Calculated properties

We ran DFT-r2SCAN on the (10-10) surface plane of fully lithiated graphite (LiC₆) (film thickness 11.2 Å) and found that its density of states within about 0.2 eV of the Fermi energy is 0.266 states/eV per atom.
We ran DFT-r2SCAN on the (110) surface plane of Cs₃Te₂Se₂ (P-1) (film thickness 4.4 Å) and found that its density of states within about 0.2 eV of the Fermi energy is 1.572 states/eV per atom.